## NiCu2 in C2/m, #12, P = 16 GPa
r2SCAN results
theoretical VBM–CBM gap: 0.00 eV